DFT results

We ran DFT (PBEsol) on the (0001) Al2 Nb2 Ti3 surface (space group R-3m, No. 166) (20.0 Å film) and found that its workfunction is 3.25 eV. When ordered Ba0.5Ca1.5Ge (space group Pmc21, No. 26) is calculated with r2SCAN meta-GGA, the hole conductivity effective mass (directional harmonic mean) is 0.437 m₀. When the Li_Zn defect in Al2 Ni2 Zn1 (space group P4/mbm, No. 127) (12.5% Li) is calculated with r2SCAN meta-GGA, the electronic density of states near the Fermi level (within about 0.4 eV) is 0.269 states/eV per atom. When the Ag_In defect in wurtzite InN (space group P63mc, No. 186) (1 in 18) is calculated with mBEEF, the theoretical highest occupied to lowest unoccupied eigenvalue gap is 0.000 eV. We ran r2SCAN+rVV10 on LaNi4Si2 (space group I4/mcm) and found that its electronic density of states near the Fermi level (within about 0.4 eV) is 0.611 states/eV per atom. We ran r2SCAN+SOC on the (100) Ge1 Sc1 Te1 surface (space group P4/nmm, No. 129) (5.7 Å film) (remark: doubtful: it includes the strain energy of another functional's geometry) and found that its surface energy is 1.05 J/m². We ran r2SCAN meta-GGA on the P_Se defect (site 2 of 3) in Cd6 S2 Se3 Te1 (space group Cm, No. 8) (1 in 9) and found that its cell length a is 16.11 Å, its cell length b is 4.234 Å, its lattice parameter c is 10.37 Å, its average of the 4 shortest interatomic distances from the doping site is 2.495 Å and its volumetric strain based on volume per atom is -0.866 %. We ran HSE06 hybrid DFT on the S_Se defect (next to 3 Be and 1 Mg) in Be2 Mg1 Se3 (space group Cc, No. 9) (2.78% S) (remark: doubtful: the cell may not be fully relaxed) and found that its theoretical largest energy gap near the Fermi level is 3.528 eV and its theoretical highest occupied to lowest unoccupied eigenvalue gap is 3.528 eV.